r2SCAN+rVV10 and r2SCAN predicts that platinum disulphide (space group R-3m) has a polaron mass for holes of 1.2 m0.

DFT (r2SCAN) predicts that Sc3IrO6 (space group R-3) has a polaron mass for holes of 8.9 m0.

DFT (r2SCAN) gives Cu2InAlSe4 (space group I-4) a polaron mass for holes of 1.2 m0.

DFT (r2SCAN) gives FeGe4P4 (space group P1) a polaron mass for holes of 2.1 m0.